First-principles data

We ran HSE06+D3 on ZrNF (P4/nmm) and found that its magnetic moment is 0.0 μB/atom.
When ZnTe grown in a hydrogen ambient (10^0 bar, 1000 °C, anion share 0.5) with P at a doping level of 10^16.8 cm⁻³ and given a post-growth anneal at 400 °C is calculated with VASP (PBEsol with hybrid band edges) (remark: in holes, at the solubility limit), the log10 of the doping limit per cm³ is 19.15.
We ran PBE on CsCl-type LaTl (Pm-3m) and found that its density is 8.95 g/cm³, its energy above competing phases is -36 meV/atom, its cohesive energy is 3.54 eV/atom and its states at Fermi level is 0.87 per eV per atom.
We ran r2SCAN on Mg3Gd (Fm-3m) and found that its largest atomic moment is 7.43 μB, its magnetisation is 0.00 T, its size of the spin polarisation at Fermi level is 0.0 % and its lead of parallel spins over the best other order is -91 meV per magnetic atom.
We ran PBEsol on the TiN/2.75 nm HfO2/0.4 nm SiO2 gate stack (cap plane: 2 Y, O-plane vacancies: 3, contact-plane vacancies: 4) and found that its work of separation is 7.67 J/m².
When Ni4ZrAs2 (P4_2/mnm) is calculated with r2SCAN (remark: the magnetic order is undecided), the magnetic moment is 0.1 μB/atom.
When chalcopyrite AlCuS2 (110) (atoms: as cut) is calculated with r2SCAN, the semilocal ionisation energy is 4.95 eV and the semilocal electron affinity is 2.70 eV.
When CaLiN (Pnma) (element: Li, temperature: 600, vacancies: 2) is calculated with PET-MAD, by classical dynamics (remark: perhaps an upper limit), the log10 of Li's tracer diffusion coefficient (or its upper limit) at 600 K with 2% of its sites empty, in dynamics under a universal potential is -5.67 cm²/s.
When BeCN2 (Pna2_1) is calculated with r2SCAN, the magnetic moment is 0.0 μB/atom.
We ran r2SCAN on Pt2Na4B (I4/mmm) and found that its density is 4.31 g/cm³, its energy above competing phases is 109 meV/atom, its cohesive energy is 3.32 eV/atom and its states at Fermi level is 0.27 per eV per atom.
When NiSmSb (11-20) (P6_3/mmc) is calculated with RPBE, the adsorption energy of O by RPBE is -1.63 eV.
We ran HSE with exact exchange tuned to Koopmans' condition for each design on a hole carrier in the corundum phase of Al2O3 with applied lattice strains of −2% and −2% and found that its self-trapping energy is 0.623 eV, its hopping barrier is 0.121 eV, its optical depth is 2.37 eV and its energy left once the hole has gone is 0.000 eV.
When MgBa3S3Cl2 (0001) (P6_3/mcm) is calculated with r²SCAN+rVV10, the surface energy is 0.6 J/m2.
We ran r²SCAN+rVV10 on La2BaO2F4 (I4/mmm) and found that its hole self-trapping energy is 0.74 eV, its depth of the self-trapped hole's level is 2.13 eV and its hole hopping barrier is 0.00 eV.
When Pd-doped Ru Σ7(21-30) GB is calculated with our DFT code (PBE), the work of separation is 4.56 J/m², the embrittling potency is 0.773 eV per solute, the segregation energy of the least bound solute is -0.679 eV and the boundary expansion is 0.805 Å.
When 4H-SiC grown at T = 2200 °C with anion share 1 and doped with Al to 10^20.1 cm^-3 is calculated with HSE06 with charged-cell correction, the acceptor level is 0.213 eV.
We ran VASP (PBEsol with hybrid band edges) on MoS2, doped with 10^20.7 cm⁻³ Nb, grown at 1100 °C with anion share 0.85 and found that its log10 of the holes per cm³ is 20.70, its acceptor level is 0.177 eV, its log10 of the solubility per cm³ is 20.52 and its supersaturation is 0.126 eV.
When Ga2NiLi (110) (Fm-3m) (spin polarization neglected) is calculated with r²SCAN+rVV10, the work function is 3.6 eV.
We ran the study of doping limits (r²SCAN, against HSE06's band edges) on wurtzite BeTe (P63mc) and found that its p-type doping limit above the valence-band top is -1.03 eV and its n-type doping limit below the conduction-band bottom is 0.99 eV.
When In2Ca3O6 (C2/m) is calculated with r2SCAN, the density is 4.80 g/cm³, the energy above competing phases is 57 meV/atom and the cohesive energy is 5.11 eV/atom.
We ran r2SCAN on NiDyGe2 (110) (Cmcm) (spin polarization neglected) and found that its surface energy is 1.2 J/m2.
We ran HSE06 on Tl2Sb4O9 (P3) and found that its calculated band gap is 3.3 eV.
When WSeBr (F-43m) is calculated with HSE06, the calculated band gap is 1.8 eV.
When Pd3La (P6_3/mmc) is calculated with r2SCAN, the density is 10.12 g/cm³, the energy above competing phases is 45 meV/atom, the cohesive energy is 4.83 eV/atom and the states at Fermi level is 0.29 per eV per atom.